Simulation summary

Compound	Symmetry	Case	Functional	Remark	Result	measured
Fe₄Ni₃Pt	P4/mmm	neutral nickel vacancy (site 2 of 3), simulation box of 32 atoms	PBEsol+DMFT	-	long-time d-shell moment in the paramagnet (maximum over sites) 2.435 μ_B; largest equal-time local magnetic moment of any d shell 2.708 μ_B	-
Ag₂SrTe₂	I4/mmm	(100)-oriented surface, d_slab = 4.2 Å	HISS	-	E_vac − E_CBM 3.1 eV	-
MnMoNbV₅	Amm2	-	GGA-PBEsol	-	mean atomic volume 13 A^3/atom	-
BiHfMg	I4/mmm	molybdenum incorporated on the hafnium sublattice, site fraction 1/10	HSE06 hybrid DFT	-	substitution energy E_sub 1.2 eV	-
CoCuRu	P-3m1	-	SevenNet-0 (machine-learned potential)	-	elastic stiffness coefficient c44 20.01 GPa; Poisson's ratio (Voigt–Reuss–Hill average) 0.406; polycrystalline longitudinal elastic wave velocity vl 4.996 km s⁻¹; S-wave velocity of the polycrystalline material 1.989 km s⁻¹; Debye temperature from elastic constants 289.6 K	-
Ge₄Hf₄Ni	C2/m	zirconium incorporated on the hafnium sublattice (14-fold site), site fraction 1/12	GGA-PBEsol	-	mean density of states in a window of roughly ±0.4 eV centred on EF 0.447 states/eV per atom	-
Mn2Ni4Zn3	C2/m	(001) surface, 14.7 Å film	HSE06 hybrid DFT	doubtful: it includes the strain energy of another functional's geometry	E_surf 1.5 J/m^2	-
Ba₂H₆Os	Fm-3m	(111)-oriented surface, d_slab = 4.6 Å	rVV10	doubtful: it includes the strain energy of another functional's geometry	E_surf 0.5 J/m^2	-
Gd2S3-type Y2O3	Pnma	(001) surface, 12.8 Å film	HSEsol	-	calculated band gap Eg 3.9 eV	bulk Y2O3 (cubic, Ia-3): band gap = 5.6 eV
PtAu3In2	C2/m	(100) surface, 19.0 Å film	r2SCAN+SOC	-	mean density of states in a window of roughly ±0.2 eV centred on EF 0.307 states/eV per atom	-
LaIr4Ge6	-	(001) film, about 9 Å thick (on the ordered crystal's own axes), with Pb for the outermost Ge	SG4	-	workfunction 3.9 eV	-
HPbOI	Pnma	(010) surface, 8.3 Å film	GGA-PBEsol	-	calculated minimum direct band gap 2.909 eV	-
Ca2Pt4ZnSn3	P-4m2	neutral Pt interstitial, 30-atom cell, from the pure elements	rev-vdW-DF2	doubtful: it includes the strain energy of another functional's geometry	E_form 0.4 eV	-
CoSnTi	Pnma	lead incorporated on the tin sublattice, site fraction 1/8	HSE06 hybrid DFT	-	mean density of states in a window of roughly ±0.4 eV centred on EF 0.360 states/eV per atom	-
Cu₂Ga₂LaMg	C2/m	-	r2SCAN+SOC	-	mean density of states in a window of roughly ±0.4 eV centred on EF 0.531 states/eV per atom	-
MoS₆Se₂Ta₃	Imm2	antimony incorporated on the sulfur sublattice (site 2 of 3), site fraction 1/12	r2SCAN+D3(BJ)	-	cell length a 3.317 Å; b lattice parameter 24.91 Å; c-axis lattice parameter 5.745 Å; average bond length at the dopant site (3 nearest neighbors) 2.867 Å; volume change per atom 1.158 %	-